## free-standing (100) slab of antipolar orthorhombic (Pbca) ZrO2 with 6 cation layers, orientation given in the axes of a 10.1 × 5.3 × 5.1 Å cell, both faces clean
PBEsol on r2SCAN+rVV10 geometries results
remark: not checked against measurements
specific surface energy (mean of both faces): 1.73 J/m²
E_rel (reference: bulk monoclinic P21/c): 521.5 meV per cation
E_rel of the parent crystal (reference: bulk monoclinic P21/c): 41.0 meV per cation
magnitude of the vacuum potential step across the slab: 0.00 eV